{"formula": "Ba3HfZr2Sb6", "sg": "C2/m", "xc": "hybrid DFT (HSE06)", "calculated VBM–CBM gap [eV]": 0.00}